First-principles data

1. Y6Zn23 in Fm-3m, #225: DFT-r2SCAN real dielectric function ε1(633 nm) -3.1, imaginary dielectric function ε2(633 nm) 25
2. CaPdCd in Pnma, #62: DFT-r2SCAN ωp 4.66 eV, rms electron group velocity at EF 6.73 ×10⁵ m/s, product of resistivity and mean free path 16.2 ×10⁻¹⁶ Ω m², lowest free-carrier plasma energy 4.56 eV, largest principal plasma frequency 4.81 eV, figure of merit ρλ along the optimal transport axis 15.4 ×10⁻¹⁶ Ω m²
3. Na2TbMoO4(PO4) in Ibca, #73: DFT-r2SCAN Vzz at the Na nucleus -1.57 ×10²¹ V/m², Na-site field-gradient asymmetry parameter 0.51, magnitude of the Na quadrupole coupling constant 3.95 MHz, highest NQR transition frequency for Na 2.06 MHz, Vzz at the Mo nucleus -5.24 ×10²¹ V/m², Mo-site field-gradient asymmetry parameter 0.57
4. BaHg2Br6 in C2/c, #15: r²SCAN+rVV10 enthalpy of formation -1.15 eV/atom
5. Nb6Ru2Al in C2/m: DFT-r2SCAN reflectance (λ = 450 nm) 58 %, reflectance (λ = 550 nm) 63 %, reflectance (λ = 633 nm) 64 %, reflectance (λ = 650 nm) 64 %
6. C10H6Br4Cl2CuN2 in C2/c, #15: r²SCAN+rVV10 splitting between the top valence band and the next same-spin band 0.00 eV
7. Ni2B in C2/m, #12: DFT-r2SCAN unscreened intraband plasma energy 4.25 eV, lowest principal unscreened plasma frequency 3.95 eV, lowest volume plasmon energy Ep 22.43 eV, −ε1/ε2 at 633 nm 0.26, fraction of incident sunlight absorbed by an opaque specimen 38 %, fraction of daylight transmitted by a 10-nm-thick film 24 %
8. LaScNi10 in Pmmm, #47: DFT-r2SCAN enthalpy of formation -0.24 eV/atom